Simulation summary

According to r2SCAN+rVV10, a neutral N vacancy in wurtzite InN (P63mc) (36-atom cell, In-rich) (remark: doubtful: it includes the strain energy of another functional's geometry) has a defect formation energy of 1.64 eV.
According to PBEsol, a neutral Ca vacancy in Ca2Rh3P (R-3m) (24-atom cell, from the pure elements) has a defect formation energy of 2.24 eV.